Computed values

1. P2 V1 (2 1 3) in I4/mcm: r2SCAN electron work function 4.82 eV
2. NiRhAl2 in Fm-3m, (211) surface, no spin: PBEsol electron work function 4.48 eV
3. FePd13 in C2/m, (011) surface: r2SCAN electron work function 4.88 eV
4. Ge2 Ho2 In1 (3 1 0) in P4/mbm: r2SCAN electron work function 3.61 eV
5. potarite (PdHg), (1 0 1) surface plane: r2SCAN electron work function 4.66 eV
6. Nb3 S4 (4 1 1) in Pnnm: r2SCAN+rVV10 electron work function 4.14 eV
7. Pt2 Zn1 (1 0 1) in Pmma: r2SCAN electron work function 5.17 eV
8. As2 Ba4 Bi5 (1 1 2) in P2/m: r2SCAN+rVV10 electron work function 3.47 eV
9. As1 Hf1 Ir1 (1 1 2) in Pnma: r2SCAN electron work function 4.28 eV
10. La1 N3 Zr2 (01-13) in P-3m1: r2SCAN electron work function 2.12 eV
11. Fe1 Mo1 N2 (10-14) in P6_3/mmc: r2SCAN electron work function 4.20 eV
12. Ga1 Se6 Ta3 (0001) in P6_322: r2SCAN electron work function 4.74 eV
13. Co2 Ga2 Ta3 (0 0 1) in I4/mmm: r2SCAN electron work function 3.42 eV
14. Cr3 O5 (1 0 0) in Cmcm: r2SCAN+rVV10 electron work function 4.71 eV
15. Si2 Ti3 (1 0 0) in P4/mbm: r2SCAN electron work function 3.89 eV
16. Al2 Cu3 Ga2 (1 0 4) in P4/mmm: r2SCAN electron work function 4.52 eV